Simulation summary

With DFT (r2SCAN), we obtain for Ge4SSe2Te (space group Cmmm, no. 65) a formation enthalpy of -0.09 eV atom⁻¹.